Computed values

| Crystal | Theory | Remark | Result |
|---|---|---|---|
| CH2NH2(ads) → CHNH2(ads) + H(ads) on the Mo(321) surface | harmonic transition-state theory on r²SCAN+rVV10//rev-vdW-DF2 | the same calculation in rev-vdW-DF2 missed its lab check on barriers | log10 of the forward rate constant in s⁻¹ at 200 °C 5.6; log10 of the forward rate constant in s⁻¹ at 300 °C 6.8; log10 of the forward rate constant in s⁻¹ at 400 °C 7.6; log10 of the reverse rate constant in s⁻¹ at 300 °C, per site at unit coverages 4.6 |
| the reaction Ru(C6H6)* + O* → Ru* + cyclo[CH(O)CHCHCHCHCH]* on Ru(10-11) | harmonic transition-state theory on RPBE//rev-vdW-DF2 | the saddle is only one stage's, and another may be higher; DFT didn't follow the whole path | log10 of the forward rate constant in site⁻¹ s⁻¹ at 200 °C and unit coverages -9.3; log10 of the forward rate constant in site⁻¹ s⁻¹ at 300 °C and unit coverages -5.3; log10 of the forward rate constant in site⁻¹ s⁻¹ at 400 °C and unit coverages -2.5; log10 of the reverse rate constant in s⁻¹ at 300 °C, per site at unit coverages 1.8 |